Computed values

The (010) surface plane of Ga2AlAs3 (Imm2) (6.0 Å thick layer) was studied in DFT (PBEsol), where its surface energy equals 0.72 J/m².
A free-standing 2D crystal of SnPtSe4 (P2/m) (N = 2 layers) was studied in DFT (LDA), where its electron affinity equals 4.87 eV.
Ga3AlN4 (Cm) was studied in GFN1-xTB (tight binding), where its volume equals 12.8 Å³ per atom.
The (010) surface plane of TiO2 (titanium dioxide) (Pnma) (3.7 Å thick layer) was studied in DFT (PBEsol), where its mean distance to the nearest neighbour equals 1.806 Å, its distance between the film's outermost nuclei equals 2.329 Å and its shortest distance between two atoms equals 1.801 Å.
Ga at the Si position in β-silicon carbide (1 of 16 replaced) was studied in WC (remark: doubtful), where its net spin moment of the cell equals 0.000 μB and its largest spin moment on one atom equals 0.000 μB.
Within DFT (PBE), the (010) surface plane of PtPdSi2 (P21/m) (7.2 Å thick layer) is found to have a mean distance to the nearest neighbour of 2.399 Å, a distance between the film's outermost nuclei of 5.326 Å and a shortest distance between two atoms of 2.356 Å.
Within rev-vdW-DF2, a sheet of WMoO6 (Pmn21) (1 layer) is found to have a hole mass (harmonic mean over directions) of 1.207 m_e.
Within rSCAN, the (0001) surface of Mo3TlTe3 (P63/m) (9.2 Å film) (remark: doubtful: it includes the strain energy of another functional's geometry) is found to have a surface energy of 0.78 J/m².
Within PBE+D3(BJ), Nb at the Hf position in HfTiTe4 (P-3m1) (1 of 4 replaced) is found to have a lattice constant a of 3.757 Å, a lattice constant c of 12.93 Å, a mean distance from the doped site to its 6 nearest neighbours of 2.818 Å and a change in volume per atom of -1.802 %.
Within DFT (PBEsol), the (111) surface plane of Ge (germanium) (hydrogen-terminated film, 16.6 Å thick) (remark: doubtful: it includes the strain energy of another functional's geometry) is found to have a surface energy relative to the bulk and H2 molecules of 0.264 J/m².
Within PBE+D4, the (100) surface of anti-Ruddlesden-Popper Sr4Sb2O (I4/mmm) (4.9 Å film) is found to have an electron affinity of 2.13 eV.
Within DFT (PBEsol), Ca3Ag3P2As (P-62m) (remark: without LO-TO splitting) is found to have a highest zone-center phonon of 270 cm⁻¹.